Within r2SCAN meta-GGA, In substituting for Ge (site 1 of 3) in CaGe2O5 (space group P-1) (sublattice concentration 1/8) is found to have a net magnetic moment of the simulation cell (spin only) of 1 Bohr magnetons and a maximum local spin moment of 0.276 Bohr magnetons.
Within DFT (PBEsol), CoIr5Cu2Al6 (space group Pm) is found to have a net magnetic moment μ of 0.0 μB per atom.
The (100) facet of Ga5N2P2As (space group Imm2) (7.3 Å thick) was studied in DFT-LDA, where its computed minimum vertical band gap equals 0.274 eV.
The (110) facet of PdNi4Cu4 (space group I4/mmm) (10.7 Å thick) was studied in r2SCAN meta-GGA, where its E_vac − E_F equals 4.6 eV.